DFT results

Crystal & Symmetry & System & Theory & Result \\
\hline
Cu1 Mo4 Nb5 & P4/mmm & (101) facet, 9.4 Å film & HSE06 & D(E) averaged from about 0.2 eV below to about 0.2 eV above E$_{F}$ 0.634 states/eV per atom \\
Ir1 Pd5 & P-6m2 & (11-20) facet, 8.2 Å film & PBEsol & D(E) averaged from about 0.2 eV below to about 0.2 eV above E$_{F}$ 1.960 states/eV per atom \\
In1 La5 Se4 & I4/m & (100) facet, 9.7 Å film & BEEF-vdW & workfunction 3.03 eV \\
Nb1 Ni1 Sn1 & F-43m & (110) facet, 12.6 Å film & HSE06 & workfunction 4.56 eV \\